[WC] ordered Cd0.75Zn0.25S0.5Se0.5 in No. 38, (010) face, 15.8 Å thick: electron affinity = 4.15 eV
[rVV10] Ge3As2P in No. 12, atomically thin sheet, 1 ML: ionization energy = 5.49 eV
[r²SCAN] Co4Pt5Ni4 in I4/m: calculated band gap = 0.00 eV
[r²SCAN] LaAg2O4 in No. 15: electronic density of states near the Fermi level (within about 0.4 eV) = 0.460 states/eV per atom